Relaxed structures from a DFT study of these cases:
- the Ta-S pair (Ta on Cu's site and S on Cu's site) in Cu (Fm-3m); 108-site supercell
- Ta on Cu's site in Cu (Fm-3m); 108-site supercell
- S on Cu's site in Cu (Fm-3m); 108-site supercell

They can include metastable forms, forms that only their symmetry keeps from distorting, and reference structures, such as a clean host or a free molecule. Many lattices were held, and may come from another functional. Learned potentials proposed many of the starting structures, and made any amorphous part.

A supercell with Ta in place of Cu and S in place of Cu (106 Cu, 1 S and 1 Ta atoms), relaxed in r2SCAN:
108
Lattice="0 0 10.7158 10.7158 0 0 0 10.7158 0" pbc="T T T"
Cu 3.577 0.005 0
Cu 1.785 1.782 0
Cu 5.359 1.786 0
Cu 8.968 1.831 -0.001
Cu 0.022 3.587 0
Cu 3.568 3.575 0
Cu 7.14 3.567 0
Cu 1.795 5.35 0
Cu 8.921 5.33 -0.001
Cu 5.36 5.357 0
Cu 3.557 7.123 0
Cu 7.125 7.166 -0.001
S 8.974 8.849 0.029
Cu 1.812 8.94 -0.001
Cu 5.312 8.894 -0.001
Ta 7.251 10.611 -0.001
Cu 1.778 0.005 1.783
Cu 0.019 1.809 1.807
Cu 3.57 1.789 1.786
Cu 7.148 1.807 1.817
Cu 1.797 3.572 1.786
Cu 5.353 3.573 1.787
Cu 8.936 3.583 1.801
Cu 3.571 5.347 1.786
Cu 0.009 5.352 1.789
Cu 7.137 5.363 1.785
Cu 1.792 7.136 1.789
Cu 5.334 7.125 1.808
Cu 8.93 7.116 1.824
Cu 0.024 8.93 1.822
Cu 3.561 8.924 1.801
Cu 5.339 10.711 1.817
Cu 8.983 0.07 1.946
Cu 7.078 8.876 1.944
Cu 0.041 0.009 3.615
Cu 3.555 0.009 3.578
Cu 7.132 0.012 3.603
Cu 1.8 1.799 3.575
Cu 5.343 1.8 3.579
Cu 8.941 1.836 3.624
Cu 0.02 3.583 3.577
Cu 3.569 3.575 3.571
Cu 7.134 3.589 3.579
Cu 5.344 5.344 3.575
Cu 8.938 5.349 3.577
Cu 1.793 5.351 3.571
Cu 0.013 7.131 3.574
Cu 3.56 7.125 3.578
Cu 7.134 7.103 3.616
Cu 1.795 8.922 3.577
Cu 5.31 8.919 3.622
Cu 8.944 8.916 3.633
Cu 1.809 0.009 5.358
Cu 5.336 0.015 5.358
Cu 8.935 0.017 5.358
Cu 0.026 1.808 5.358
Cu 3.568 1.802 5.358
Cu 7.128 1.808 5.358
Cu 1.799 3.579 5.358
Cu 5.341 3.576 5.358
Cu 8.939 3.602 5.358
Cu 3.565 5.345 5.358
Cu 7.134 5.335 5.358
Cu 0.018 5.353 5.358
Cu 1.791 7.127 5.358
Cu 5.336 7.119 5.358
Cu 8.944 7.114 5.358
Cu 0.03 8.916 5.358
Cu 3.544 8.921 5.357
Cu 7.128 8.925 5.358
Cu 0.04 0.009 7.101
Cu 3.555 0.009 7.138
Cu 7.132 0.012 7.113
Cu 1.8 1.799 7.141
Cu 5.343 1.8 7.137
Cu 8.941 1.837 7.091
Cu 0.02 3.584 7.139
Cu 3.568 3.575 7.146
Cu 7.134 3.59 7.137
Cu 5.344 5.344 7.141
Cu 8.938 5.349 7.138
Cu 1.793 5.351 7.146
Cu 0.012 7.132 7.143
Cu 3.56 7.125 7.139
Cu 7.135 7.103 7.1
Cu 1.795 8.922 7.138
Cu 5.309 8.919 7.093
Cu 8.944 8.916 7.086
Cu 8.982 0.069 8.768
Cu 7.078 8.877 8.77
Cu 1.778 0.005 8.933
Cu 0.019 1.808 8.908
Cu 3.569 1.789 8.93
Cu 7.148 1.807 8.899
Cu 1.797 3.572 8.931
Cu 5.353 3.574 8.929
Cu 8.936 3.583 8.913
Cu 3.571 5.347 8.931
Cu 0.009 5.352 8.927
Cu 7.138 5.364 8.931
Cu 1.792 7.136 8.927
Cu 5.335 7.126 8.908
Cu 8.931 7.121 8.894
Cu 0.023 8.931 8.894
Cu 3.561 8.925 8.914
Cu 5.338 10.711 8.898
Cu 10.688 0.012 10.715
Cu 0.041 7.107 10.714

A supercell with Ta in place of Cu and S in place of Cu (106 Cu, 1 S and 1 Ta atoms), relaxed in r2SCAN:
108
Lattice="0 0 10.7158 10.7158 0 0 0 10.7158 0" pbc="T T T"
S 3.251 0 0
Ta 7.196 0 0
Cu 10.666 0 0
Cu 1.743 1.835 0
Cu 5.356 1.843 0
Cu 8.98 1.852 0
Cu 0.016 3.609 0
Cu 3.564 3.609 0
Cu 7.16 3.589 0
Cu 1.786 5.358 0
Cu 5.37 5.358 0
Cu 8.936 5.358 0
Cu 0.016 7.107 0
Cu 3.564 7.107 0
Cu 7.16 7.126 0
Cu 1.743 8.881 0
Cu 5.356 8.872 0
Cu 8.98 8.863 0
Cu 1.743 0 1.835
Cu 5.356 0 1.843
Cu 0.002 1.809 1.809
Cu 3.566 1.817 1.817
Cu 7.148 1.834 1.834
Cu 1.782 3.588 1.801
Cu 5.35 3.589 1.799
Cu 8.936 3.594 1.806
Cu 3.568 5.358 1.8
Cu 7.144 5.358 1.793
Cu 10.715 5.358 1.801
Cu 1.782 7.128 1.801
Cu 5.35 7.127 1.799
Cu 8.936 7.121 1.806
Cu 0.002 8.907 1.809
Cu 3.566 8.899 1.817
Cu 7.148 8.882 1.834
Cu 8.98 0 1.852
Cu 0.016 0 3.609
Cu 3.564 0 3.609
Cu 7.16 0 3.589
Cu 1.782 1.801 3.588
Cu 5.35 1.799 3.589
Cu 8.936 1.806 3.594
Cu 0 3.585 3.585
Cu 3.568 3.584 3.584
Cu 7.142 3.595 3.595
Cu 1.784 5.358 3.582
Cu 5.355 5.358 3.581
Cu 8.931 5.358 3.586
Cu 0 7.131 3.585
Cu 3.568 7.131 3.584
Cu 7.142 7.121 3.595
Cu 1.782 8.915 3.588
Cu 5.35 8.917 3.589
Cu 8.936 8.909 3.594
Cu 1.786 0 5.358
Cu 5.37 0 5.358
Cu 8.936 0 5.358
Cu 3.568 1.8 5.358
Cu 7.144 1.793 5.358
Cu 10.715 1.801 5.358
Cu 1.784 3.582 5.358
Cu 5.355 3.581 5.358
Cu 8.931 3.586 5.358
Cu 0.003 5.358 5.358
Cu 3.57 5.358 5.358
Cu 7.143 5.358 5.358
Cu 1.784 7.134 5.358
Cu 5.355 7.134 5.358
Cu 8.931 7.13 5.358
Cu 3.568 8.916 5.358
Cu 7.144 8.922 5.358
Cu 10.715 8.915 5.358
Cu 0.016 0 7.107
Cu 3.564 0 7.107
Cu 7.16 0 7.126
Cu 1.782 1.801 7.128
Cu 5.35 1.799 7.127
Cu 8.936 1.806 7.121
Cu 0 3.585 7.131
Cu 3.568 3.584 7.131
Cu 7.142 3.595 7.121
Cu 1.784 5.358 7.134
Cu 5.355 5.358 7.134
Cu 8.931 5.358 7.13
Cu 0 7.131 7.131
Cu 3.568 7.131 7.131
Cu 7.142 7.121 7.121
Cu 1.782 8.915 7.128
Cu 5.35 8.917 7.127
Cu 8.936 8.909 7.121
Cu 1.743 0 8.881
Cu 5.356 0 8.872
Cu 8.98 0 8.863
Cu 0.002 1.809 8.907
Cu 3.566 1.817 8.899
Cu 7.148 1.834 8.882
Cu 1.782 3.588 8.915
Cu 5.35 3.589 8.917
Cu 8.936 3.594 8.909
Cu 3.568 5.358 8.916
Cu 7.144 5.358 8.922
Cu 10.715 5.358 8.915
Cu 1.782 7.128 8.915
Cu 5.35 7.127 8.917
Cu 8.936 7.121 8.909
Cu 0.002 8.907 8.907
Cu 3.566 8.899 8.899
Cu 7.148 8.882 8.882

A supercell with Ta in place of Cu and S in place of Cu (106 Cu, 1 S and 1 Ta atoms), relaxed in r2SCAN:
108
Lattice="0 0 10.7158 10.7158 0 0 0 10.7158 0" pbc="T T T"
Cu 1.797 1.788 0.013
Cu 5.303 1.829 0.015
Cu 8.971 1.827 0.018
Cu 0.023 3.595 0.008
Cu 3.555 3.598 0.001
Cu 7.14 3.58 0.003
Cu 1.791 5.363 0.002
Cu 5.355 5.364 0.001
Cu 8.932 5.369 0.013
Cu 0.027 7.127 0.001
Cu 3.552 7.124 0.003
Cu 7.139 7.145 0.002
Cu 1.792 8.927 0.001
Cu 5.309 8.881 -0.001
Cu 8.973 8.875 0.015
Cu 0.008 10.712 0.003
Cu 3.573 10.711 0.002
Ta 7.133 10.705 0.012
Cu 0.024 1.796 1.799
Cu 3.556 1.797 1.801
Cu 7.133 1.831 1.831
Cu 1.795 3.586 1.788
Cu 5.343 3.595 1.794
Cu 8.94 3.596 1.799
Cu 0.014 5.367 1.788
Cu 3.566 5.365 1.79
Cu 7.137 5.364 1.785
Cu 1.793 7.138 1.79
Cu 5.34 7.13 1.795
Cu 8.941 7.128 1.801
Cu 0.023 8.915 1.794
Cu 3.558 8.912 1.795
Cu 7.136 8.877 1.833
Cu 1.792 10.709 1.785
Cu 5.305 10.708 1.833
Cu 8.974 10.705 1.831
Cu 8.94 1.796 3.547
Cu 1.794 1.792 3.571
Cu 5.338 1.797 3.581
Cu 0.016 3.588 3.563
Cu 3.567 3.584 3.572
Cu 7.135 3.597 3.587
Cu 1.792 5.364 3.571
Cu 5.346 5.363 3.572
Cu 8.936 5.366 3.571
Cu 0.012 7.139 3.572
Cu 3.566 7.138 3.573
Cu 7.137 7.122 3.59
Cu 1.791 8.918 3.572
Cu 5.34 8.912 3.584
Cu 8.941 8.91 3.581
Cu 0.026 10.707 3.587
Cu 3.55 10.709 3.59
Cu 7.136 10.708 3.566
Cu 0.04 1.795 5.317
Cu 3.564 1.79 5.349
Cu 7.115 1.783 5.331
Cu 8.939 3.612 5.317
Cu 8.934 7.136 5.349
Cu 8.927 10.687 5.331
Cu 1.793 3.584 5.353
Cu 5.345 3.583 5.354
Cu 0.012 5.365 5.353
Cu 3.568 5.362 5.353
Cu 7.136 5.36 5.357
Cu 1.79 7.14 5.353
Cu 5.347 7.135 5.353
Cu 0.011 8.917 5.354
Cu 3.563 8.919 5.353
Cu 7.138 8.924 5.357
Cu 1.788 10.708 5.357
Cu 5.353 10.71 5.357
S 8.981 1.837 6.995
Cu 1.815 1.792 7.139
Cu 5.321 1.797 7.134
Cu 0.027 3.599 7.141
Cu 3.565 3.589 7.14
Cu 7.122 3.61 7.128
Cu 1.791 5.363 7.139
Cu 5.344 5.364 7.139
Cu 8.936 5.387 7.139
Cu 0.017 7.137 7.14
Cu 3.563 7.135 7.138
Cu 7.132 7.122 7.125
Cu 1.792 8.916 7.139
Cu 5.335 8.907 7.126
Cu 8.941 8.893 7.134
Cu 0.038 10.694 7.128
Cu 3.55 10.704 7.125
Cu 7.119 10.691 7.153
Cu 5.311 -0.001 8.888
Cu 3.556 1.798 8.929
Cu 7.127 1.832 8.912
Cu 1.79 3.584 8.929
Cu 5.346 3.589 8.924
Cu 0.012 5.362 8.929
Cu 3.567 5.364 8.929
Cu 7.142 5.362 8.932
Cu 1.792 7.139 8.929
Cu 5.343 7.13 8.922
Cu 8.942 7.128 8.929
Cu 0.017 8.918 8.924
Cu 3.558 8.915 8.922
Cu 7.143 8.883 8.888
Cu 1.79 10.714 8.932
Cu 8.976 10.699 8.912
Cu 0.042 1.798 8.952
Cu 8.942 3.614 8.952

A supercell with Ta in place of Cu and S in place of Cu (106 Cu, 1 S and 1 Ta atoms), relaxed in r2SCAN:
108
Lattice="0 0 10.7158 10.7158 0 0 0 10.7158 0" pbc="T T T"
Cu -0.001 0.023 0
Cu 3.579 0.004 0
Cu 1.799 1.787 0
Cu 5.318 1.827 0
Cu 8.963 1.833 0
Cu 0.022 3.565 0
Cu 3.556 3.59 0
Cu 7.137 3.569 0
Cu 1.796 5.349 0
Cu 8.909 5.333 0
Cu 5.355 5.35 0
Cu 3.573 7.126 0
Cu 7.12 7.145 0
S 10.698 7.104 0
Cu 1.805 8.95 0
Cu 5.315 8.896 0
Cu 8.973 8.889 0
Ta 7.151 10.709 0
Cu 1.791 0.005 1.789
Cu 5.319 0 1.833
Cu 8.974 0.005 1.84
Cu 0.015 1.801 1.808
Cu 3.565 1.794 1.798
Cu 7.14 1.826 1.832
Cu 1.791 3.575 1.793
Cu 5.346 3.581 1.799
Cu 8.935 3.581 1.803
Cu 0.005 5.329 1.827
Cu 3.567 5.357 1.793
Cu 7.137 5.354 1.792
Cu 1.81 7.141 1.824
Cu 5.344 7.131 1.808
Cu 8.909 7.126 1.838
Cu 3.56 8.923 1.801
Cu 7.142 8.886 1.84
Cu 0.017 8.954 1.837
Cu 0.022 0.015 3.605
Cu 3.559 0.005 3.592
Cu 7.14 0.004 3.578
Cu 1.797 1.792 3.579
Cu 5.346 1.796 3.59
Cu 8.934 1.799 3.593
Cu 0.009 3.567 3.587
Cu 3.571 3.573 3.578
Cu 7.135 3.585 3.593
Cu 8.928 5.349 3.588
Cu 1.793 5.351 3.582
Cu 5.349 5.351 3.58
Cu 0.007 7.137 3.607
Cu 3.574 7.138 3.586
Cu 7.132 7.123 3.604
Cu 1.792 8.932 3.586
Cu 5.346 8.925 3.592
Cu 8.938 8.923 3.599
Cu 1.796 0.01 5.358
Cu 5.356 0.007 5.358
Cu 8.925 0.008 5.358
Cu 0.009 1.796 5.358
Cu 3.573 1.793 5.358
Cu 7.135 1.787 5.358
Cu 1.796 3.569 5.358
Cu 5.348 3.571 5.358
Cu 8.929 3.573 5.358
Cu 0.007 5.343 5.358
Cu 7.132 5.348 5.358
Cu 3.573 5.351 5.358
Cu 1.799 7.138 5.358
Cu 5.349 7.137 5.358
Cu 8.925 7.134 5.358
Cu 0.01 8.937 5.358
Cu 3.569 8.93 5.358
Cu 7.138 8.936 5.358
Cu 0.022 0.015 7.111
Cu 3.559 0.005 7.124
Cu 7.14 0.004 7.138
Cu 1.797 1.792 7.137
Cu 5.346 1.796 7.126
Cu 8.934 1.799 7.123
Cu 0.009 3.567 7.129
Cu 3.571 3.573 7.138
Cu 7.135 3.585 7.123
Cu 8.928 5.349 7.128
Cu 1.793 5.351 7.133
Cu 5.349 5.351 7.136
Cu 0.007 7.137 7.109
Cu 3.574 7.138 7.13
Cu 7.132 7.123 7.111
Cu 1.792 8.932 7.13
Cu 5.346 8.925 7.123
Cu 8.938 8.923 7.117
Cu 1.791 0.005 8.926
Cu 5.319 0 8.883
Cu 8.974 0.005 8.876
Cu 0.015 1.801 8.908
Cu 3.565 1.794 8.918
Cu 7.14 1.826 8.884
Cu 1.791 3.575 8.923
Cu 5.346 3.581 8.917
Cu 8.935 3.581 8.913
Cu 0.005 5.329 8.889
Cu 3.567 5.357 8.923
Cu 7.137 5.354 8.924
Cu 1.81 7.141 8.892
Cu 5.344 7.131 8.907
Cu 8.909 7.126 8.877
Cu 3.56 8.923 8.915
Cu 7.142 8.886 8.876
Cu 0.017 8.954 8.879
